DFT results

[r2SCAN] monoclinic Ga₂STe₂ (space group Cm, No. 8): compression modulus = 28 GPa
[r2SCAN+rVV10] tetragonal TiPd₃ (space group I4/mmm, No. 139), (100) surface, slab thickness = 3.9 Å: density of electronic states g(E) within roughly 0.2 eV on either side of the Fermi level = 0.988 states/eV per atom
[LDA] tetragonal Ti₂Ir₂Au (space group P4/mbm, No. 127), Pt_Ir defect, site fraction 1/12: density of electronic states g(E) within roughly 0.4 eV on either side of the Fermi level = 0.635 states/eV per atom
[MACE-MPA-0 (machine-learned potential)] trigonal Ta₆CoSn₂ (space group P31m, No. 157), neutral Ta_Sn defect, 27-atom supercell, referenced to the pure elements: energy of formation = 0.65 eV